Calculated properties

| compound | case | theory | remark | reaction energy of the ligand's uptake [eV] |
|---|---|---|---|---|
| F-terminated m-HfO2(-111) (18.3 F nm⁻²) | reaction HfBr3* + F* + SiBr4(g) → HfBr4* + SiFBr3(g) at a top Hf atom (originally bonded to 6 F; already out on the surface, 6.3 Å from its lattice site), restructured surface, 1.31 nm² supercell | r2SCAN+rVV10 | not checked against measurements; a state may be metastable; the surface has many rebuilt forms, and lower ones may exist; the surface is metastable, as it has a lower form | 0.01 |
| five-coordinate site of α-AlF3(01-12) | reaction Al* + DME(g) → Al(DME)* (DME = 1,2-dimethoxyethane) at a top Al atom (originally bonded to 5 F), cell area 1.92 nm² | r2SCAN+rVV10 | not checked against measurements | -2.75 |